Calculated properties

Q: What does PET-OMat-S (machine-learned potential) give for rhombohedral TiV$_3$O$_6$ in R3?
A: The shear modulus (VRH average) is 67.48 GPa, the E$_{Hill}$ is 180.8 GPa, the highest zone-center phonon frequency of the computed cell is 618.4 cm-1, the energy of mixing ΔE$_{mix}$ (reference states: V$_2$O$_3$ and Ti$_2$O$_3$, both in space group R$\bar{3}$c) is -37.86 meV atom⁻¹, the ν$_H$ is 0.340 and the longitudinal wave speed c$_L$ in a polycrystal is 7.813 km/s.

Task: estimate the PET-OMAD-S (machine-learned potential) result for CdZn4S5 in R3m.
Answer: shear modulus (VRH average) 29.12 GPa, E$_{Hill}$ 76.89 GPa, elastic stiffness c11 115.5 GPa, elastic stiffness c12 49.67 GPa, elastic stiffness c13 44.51 GPa and elastic stiffness c33 134.2 GPa

Task: estimate the DFT (r2SCAN) result for hexagonal BaAgP in P$\bar{6}$m2.
Answer: shear modulus (VRH average) 33.61 GPa, E$_{Hill}$ 84.02 GPa, elastic stiffness c11 119.2 GPa, elastic stiffness c12 41.32 GPa and elastic stiffness c13 23.91 GPa

Task: estimate the MACE-MPA-0 (machine-learned potential) result for tetragonal SrLa$_2$Ga$_3$ in P4/mmm.
Answer: shear modulus (VRH average) 21.92 GPa, E$_{Hill}$ 55.80 GPa, elastic stiffness c11 57.84 GPa, elastic stiffness c12 33.54 GPa, elastic stiffness c13 30.83 GPa and elastic stiffness c33 62.23 GPa

Task: estimate the hybrid DFT (HSE06) result for cubic CuSnBi in F$\bar{4}$3m.
Answer: shear modulus (VRH average) 13.45 GPa, E$_{Hill}$ 37.67 GPa, elastic stiffness c11 107.0 GPa, elastic stiffness c12 41.21 GPa, elastic stiffness c44 6.65 GPa and ν$_H$ 0.401

Q: What does DFT (r2SCAN) give for tetragonal Mn$_3$Ni$_2$ in P4/mmm (remark: doubtful)?
A: The shear modulus (VRH average) is 76.27 GPa, the E$_{Hill}$ is 189.4 GPa, the elastic stiffness c11 is 194.4 GPa, the elastic stiffness c12 is 82.32 GPa, the elastic stiffness c13 is 97.84 GPa and the elastic stiffness c33 is 157.7 GPa.

Task: estimate the EAM (force field) result for Zr2Co in I4/mmm.
Answer: shear modulus (VRH average) 42.63 GPa, E$_{Hill}$ 114.5 GPa, elastic stiffness c11 150.0 GPa, elastic stiffness c12 97.57 GPa, elastic stiffness c13 110.8 GPa and elastic stiffness c33 155.9 GPa

Task: estimate the MACE-MPA-0 (machine-learned potential) result for tetragonal RhCd$_2$ in P4/mmm.
Answer: shear modulus (VRH average) 34.36 GPa, E$_{Hill}$ 88.50 GPa, highest zone-center phonon frequency of the computed cell 196.2 cm-1, ν$_H$ 0.288, longitudinal wave speed c$_L$ in a polycrystal 3.735 km/s and transverse elastic wave velocity in the polycrystal 2.038 km/s